When the reaction Mg(tfac)* + Htfac(g) → Mg(tfac)2* + H* (on O) (tfac = trifluoroacetylacetonate) at a top Mg atom (originally bonded to 5 O) on bare MgO(100) surface (1.41 nm² supercell) is calculated with rev-vdW-DF2//r2SCAN+rVV10 (remark: not checked against measurements; a state may be metastable; crowded by its periodic images), the ΔE_uptake of the ligand is -1.12 eV.

When the reaction Mg* + Cl* + Hacac(g) → Mg(acac)* + HCl(g) at a top Mg atom (originally bonded to 5 Cl) on MgCl2(10-14) (1.56 nm² cell) is calculated with rev-vdW-DF2//r2SCAN+rVV10 (remark: not checked against measurements), the ΔE_uptake of the ligand is -0.09 eV.

When the reaction LaBr* + F* + SiBr4(g) → LaBr2* + SiFBr3(g) at a top La atom (originally bonded to 9 F) on LaF3(0001) (1.33 nm² cell) is calculated with r2SCAN+rVV10 (remark: not checked against measurements), the ΔE_uptake of the ligand is -0.76 eV.

When the reaction HfCl3* + F* + HCl(g) → HfCl4* + HF(g) at a top Hf atom (originally bonded to 6 F) on (100) facet of HfF4 (1.52 nm² supercell) is calculated with HSE06-D3(BJ)//r2SCAN+rVV10 (remark: not checked against measurements; a state may be metastable), the ΔE_uptake of the ligand is 0.70 eV.

We ran r2SCAN+rVV10 on the reaction AlH2* + F* + H2(g) → AlH3* + HF(g) at a top Al atom (originally bonded to 5 F) on a-AlF3 (1.39 nm² supercell) (remark: not checked against measurements; a state may be metastable; one site of one small amorphous model) and found that its ΔE_uptake of the ligand is 2.35 eV.

We ran r2SCAN+rVV10 on the reaction Ga(CO)* + CO(g) → Ga(CO)2* at a top Ga atom (originally bonded to 3 F and 2 O) on fluorinated β-Ga2O3(010) with 11.6×10¹⁴ F/cm² (1.37 nm² supercell) (remark: not checked against measurements; a state may be metastable; the surface is metastable, as it has a lower form) and found that its ΔE_uptake of the ligand is 0.18 eV.

When the reaction HfH* + F* + SiH4(g) → HfH2* + SiH3F(g) at a top Hf atom (originally bonded to 5 F and 1 O) on amorphous HfO2 with 6.7 F per nm² (1.19 nm² cell) is calculated with ωB97M-V//r2SCAN+rVV10 (remark: not checked against measurements; one patch of a glass that a learned potential made; the surface is metastable, as it has a lower form), the ΔE_uptake of the ligand is 0.91 eV.

When the reaction YCl3* + pyridine(g) → YCl3(py)* (py = pyridine) at a top Y atom (originally bonded to 5 O) on bare bixbyite Y2O3(111) surface (1.94 nm² supercell) is calculated with RPBE//r2SCAN+rVV10 (remark: not checked against measurements; a state may be metastable), the ΔE_uptake of the ligand is 0.41 eV.

When the reaction Hf* + NH3(g) → Hf(NH3)* at a top Hf atom (originally bonded to 6 F) on a-HfF4 (1.39 nm² supercell) is calculated with RPBE//r2SCAN+rVV10 (remark: not checked against measurements; one site of one small amorphous model), the ΔE_uptake of the ligand is -0.96 eV.

We ran r2SCAN+rVV10 on the reaction Ti* + H(Me2amd)(g) → Ti(Me2amd)* + H* (on O) (Me2amd = N,N'-dimethylacetamidinate) at a top Ti atom (originally bonded to 5 O) on bare rutile TiO2(110) (1.15 nm² cell) (remark: not checked against measurements; sensitive to the slab's thickness) and found that its ΔE_uptake of the ligand is -2.31 eV.

When the reaction Al(CF3COO)2* + CF3COOH(g) → Al(CF3COO)3* + H* (on O) at a top Al atom (originally bonded to 3 O) on bare amorphous Al2O3 (1.11 nm² cell) is calculated with RPBE//r2SCAN+rVV10 (remark: not checked against measurements; crowded by its periodic images; one patch of a glass that a learned potential made), the ΔE_uptake of the ligand is -0.38 eV.

We ran HSE06-D3(BJ)//r2SCAN+rVV10 on the reaction Li* + F* + SiBr4(g) → LiBr* + SiFBr3(g) at a top Li atom (originally bonded to 5 F) on (100) facet of LiF (1.18 nm² supercell) (remark: not checked against measurements) and found that its ΔE_uptake of the ligand is -0.34 eV.

We ran HSE06-D3(BJ)//r2SCAN+rVV10 on the reaction InCl3(CO)* + CO(g) → InCl3(CO)2* at a top In atom (originally bonded to 5 O) on bare bixbyite In2O3(111) surface (1.78 nm² supercell) (remark: not checked against measurements; a state may be metastable) and found that its ΔE_uptake of the ligand is -0.23 eV.

We ran rev-vdW-DF2//r2SCAN+rVV10 on the reaction Ni* + NMe3(g) → Ni(NMe3)* at a top Ni atom (originally bonded to 5 Cl) on (10-14) facet of NiCl2 (1.44 nm² supercell) (remark: not checked against measurements) and found that its ΔE_uptake of the ligand is -1.16 eV.

When the reaction Zr(C2H5)* + F* + Zn(C2H5)2(g) → Zr(C2H5)2* + ZnF(C2H5)(g) at a top Zr atom (originally bonded to 6 F) on ZrF4(-111) in the β phase (1.80 nm² supercell) is calculated with ωB97M-V//r2SCAN+rVV10 (remark: not checked against measurements), the ΔE_uptake of the ligand is 1.75 eV.

We ran r2SCAN+rVV10 on the reaction HfCl* + F* + HCl(g) → HfCl2* + HF(g) at a top Hf atom (originally bonded to already come out onto the surface, 6.3 Å from its site, and has 6 F) on fluorinated monoclinic HfO2(-111), with 18.3 F per nm² (in a rebuilt form of the surface, 1.31 nm² cell) (remark: not checked against measurements; the surface has many rebuilt forms, and lower ones may exist; the surface is metastable, as it has a lower form) and found that its ΔE_uptake of the ligand is 0.25 eV.

We ran rev-vdW-DF2//r2SCAN+rVV10 on the reaction Y(acac)* + F* + Sn(acac)2(g) → Y(acac)2* + SnF(acac)(g) at a top Y atom (originally bonded to 8 F) on YF3(010) (1.66 nm² cell) (remark: not checked against measurements; a state may be metastable) and found that its ΔE_uptake of the ligand is -0.07 eV.

We ran rev-vdW-DF2//r2SCAN+rVV10 on the reaction Ga(NMe2)* + F* + HNMe2(g) → Ga(NMe2)2* + HF(g) at a top Ga atom (originally bonded to 5 F) on GaF3(01-12) at its fivefold site (2.01 nm² supercell) (remark: not checked against measurements; a state may be metastable; a structure isn't fully relaxed; its electronic state is in doubt) and found that its ΔE_uptake of the ligand is -0.75 eV.

We ran rev-vdW-DF2//r2SCAN+rVV10 on the reaction Zn(acac)* + Hacac(g) → Zn(acac)2* + H* (on O) at a top Zn atom (originally bonded to 3 O) on clean w-ZnO(10-10) (1.34 nm² supercell) (remark: not checked against measurements; a state may be metastable; crowded by its periodic images) and found that its ΔE_uptake of the ligand is -1.35 eV.

When the reaction Sn* + F* + Si(CH3)3(OCH3)(g) → Sn(OCH3)* + SiF(CH3)3(g) at a top Sn atom (originally bonded to 6 F) on (001) facet of SnF4 (1.65 nm² supercell) is calculated with HSE06-D3(BJ)//r2SCAN+rVV10 (remark: not checked against measurements), the ΔE_uptake of the ligand is -0.49 eV.

We ran HSE06-D3(BJ)//r2SCAN+rVV10 on the reaction CoBr* + Cl* + HBr(g) → CoBr2* + HCl(g) at a top Co atom (originally bonded to 5 Cl) on CoCl2(10-14) (1.49 nm² cell) (remark: not checked against measurements) and found that its ΔE_uptake of the ligand is -0.17 eV.

When the reaction Cd* + F* + CH4(g) → Cd(CH3)* + HF(g) at a top Cd atom (originally bonded to 7 F) on (111) facet of CdF2 (1.50 nm² supercell) is calculated with r2SCAN+rVV10 (remark: not checked against measurements; a state may be metastable), the ΔE_uptake of the ligand is 2.14 eV.

When the reaction Zn* + PMe3(g) → Zn(PMe3)* at a top Zn atom (originally bonded to 5 F) on (110) facet of ZnF2 (1.65 nm² supercell) is calculated with r2SCAN+rVV10 (remark: not checked against measurements), the ΔE_uptake of the ligand is -1.99 eV.

When the reaction Si* + F* + Al(CH3)3(g) → Si(CH3)* + AlF(CH3)2(g) at a top Si atom (originally bonded to 3 N and 1 F) on β-Si3N4(0001) with 6.0 F and 6.0 NH per nm² (1.50 nm² cell) is calculated with RPBE//r2SCAN+rVV10 (remark: not checked against measurements), the ΔE_uptake of the ligand is -0.28 eV.

When the reaction AlBr2* + F* + HBr(g) → AlBr3* + HF(g) at a top Al atom (originally bonded to 4 F and 2 O) on amorphous AlOF (in a rebuilt form of the surface, 1.39 nm² cell) is calculated with HSE06-D3(BJ)//r2SCAN+rVV10 (remark: not checked against measurements; a state may be metastable; one site of one small amorphous model), the ΔE_uptake of the ligand is 0.73 eV.

When the reaction Ga(CH3)2* + F* + CH4(g) → Ga(CH3)3* + HF(g) at a top Ga atom (originally bonded to 3 N and 3 F) on GaN(0001), with three F for every four top Ga atoms (1.40 nm² supercell) is calculated with ωB97M-V//r2SCAN+rVV10 (remark: not checked against measurements; a state may be metastable; the polar slab has an unscreened field), the ΔE_uptake of the ligand is 1.74 eV.

We ran HSE06-D3(BJ)//r2SCAN+rVV10 on the reaction In* + F* + C2H6(g) → In(C2H5)* + HF(g) at a top In atom (originally bonded to 6 F) on (01-12) facet of InF3 (1.17 nm² supercell) (remark: not checked against measurements; a state may be metastable) and found that its ΔE_uptake of the ligand is 1.38 eV.